GeN4SiSn in Imma; DFT (PBEsol); conduction-band effective mass: 0.33 mₑ
Ag2MgSe4Si in I-4; WC; conduction-band effective mass: 0.13 mₑ
Al2Si2O7 in C2/m; r2SCAN+D4; conduction-band effective mass: 0.43 mₑ
ScZnAlO4 in R3m; DFT (PBEsol); conduction-band effective mass: 0.40 mₑ
BrCl5CsLiTe in P1; DFT (PBEsol); conduction-band effective mass: 1.77 mₑ
PbMg4SeTe4 in I4/mmm; r2SCAN meta-GGA; conduction-band effective mass: 0.29 mₑ
INaO6Sr2 in R-3; DFT (PBEsol); conduction-band effective mass: 0.58 mₑ
ScInGaAl3P6 in P3; r2SCAN+D3(BJ)-ATM; conduction-band effective mass: 0.54 mₑ
Cu2HgGeS3Se in Cm; r2SCAN meta-GGA (remark: doubtful: the gap is so narrow that the bands may be inverted); conduction-band effective mass: 0.06 mₑ
AsKNaRb in F-43m; SCAN+rVV10; conduction-band effective mass: 0.14 mₑ
ordered Cs3AuI0.5Br1.5 in C2; WC; conduction-band effective mass: 0.59 mₑ
GaAsS3Se in P1; DFT-LDA; conduction-band effective mass: 0.59 mₑ